| compound | system | functional | remark | result |
|---|---|---|---|---|
| Si0.5Ge0.5(100)-(2×1), with one H on each dimer atom | surface Ge atom (bonded to 2 H and 2 Si; 0.1 Å above the adsorbate-free surface's top heavy atom) beside intact adsorbed NH, coverage 0.82 per nm² | r2SCAN+rVV10 | one random arrangement of the alloy; at best metastable, as a reacted form is lower; a bond of the surface opens | distance from Ge to its nearest bonded H neighbour 1.53 Å; longest Ge–H bond length 1.54 Å; distance from Ge to its nearest bonded Si neighbour 2.38 Å; longest Ge–Si bond length 2.39 Å |
| clean Cu(111) | Ge atom (in GeH3; bonded to 3 H, and to 3 Cu of the surface) of the adsorbed product of the step GeH4 → GeH3* + H*, surface coverage 1.14 nm⁻² | r2SCAN+rVV10 | the product may have lower forms | distance from Ge to its nearest bonded H neighbour 1.53 Å; longest Ge–H bond length 1.66 Å; shortest Ge–Cu bond length to the surface 2.42 Å; longest Ge–Cu(surf) bond length 2.64 Å; z coordinate relative to the highest non-hydrogen atom of the slab without adsorbate 2.1 Å |